DFT results

Ca2Pd4As3 in #119 / r2SCAN / density 6.83 g/cm³ / energy above competing phases 9 meV/atom / cohesive energy 4.10 eV/atom / states at Fermi level 0.37 per eV per atom
half-Heusler ScRhTe / r2SCAN / density 7.40 g/cm³ / cohesive energy 5.11 eV/atom
La2W3O12 in #15 / r2SCAN / density 6.56 g/cm³ / energy above competing phases -4 meV/atom / cohesive energy 6.74 eV/atom; vs measured: density = 6570 kg/m³
K2PdH2 in #139 / r2SCAN / density 3.00 g/cm³ / energy above competing phases -28 meV/atom / cohesive energy 2.41 eV/atom
NaAu3S2 in #66 / r²SCAN+rVV10 / density 7.60 g/cm³ / cohesive energy 3.46 eV/atom
CaY2C6 in #12 / r2SCAN / density 3.73 g/cm³ / cohesive energy 6.51 eV/atom / states at Fermi level 0.188 per eV per atom
SrMgNiH4 in #198 / r²SCAN+rVV10 / density 3.62 g/cm³ / energy above competing phases -53 meV/atom / cohesive energy 3.08 eV/atom
Sr3RhPt2 in P63/mcm / PBEsol / density 7.85 g/cm³ / states at Fermi level 0.65 per eV per atom
AgTiI5 in #82 / r²SCAN+rVV10 / density 4.98 g/cm³ / energy above competing phases 75 meV/atom / cohesive energy 2.80 eV/atom
KZrS2 in #166 / r²SCAN+rVV10 / density 3.64 g/cm³ / energy above competing phases -1 meV/atom / cohesive energy 5.05 eV/atom / states at Fermi level 0.39 per eV per atom
SrLa4Ti4O15 in P321 / r2SCAN / density 6.09 g/cm³ / energy above competing phases 24 meV/atom / cohesive energy 6.88 eV/atom
NH4(Cl2)2Cl in #121 / optB86b-vdW / density 1.69 g/cm³ / energy above competing phases 82 meV/atom